Computed values

With PET-MAD-S 1.6 (machine-learned potential), we obtain for LuYOsCu in F-43m a shear modulus (Hill average) of 37.41 GPa, a Young's modulus (Hill average) of 100.3 GPa, an elastic constant C11 of 145.6 GPa, an elastic constant C12 of 84.50 GPa, an elastic constant C44 of 42.82 GPa and a Poisson's ratio (Hill average) of 0.341. Calculations on MoWP2I2 in P-6m2, No. 187 (external pressure of 2 GPa) with LDA yield a calculated band gap of 0.00 eV.